HfSnS2Se2 (P-3m1), -1% biaxial strain in the (0001) plane by PET-MAD-S 1.6+D3(BJ) (machine-learned potential) -> energy relative to the unstrained cell 2.309 meV/atom, mean in-plane stress, positive in tension -1.580 GPa
rhombohedral CaHOF (No. 160), under biaxial strain of +1.6% in the (0001) plane, other dimensions fixed by DFT-PBEsol -> energy relative to the unstrained cell 2.973 meV/atom, mean in-plane stress, positive in tension 2.163 GPa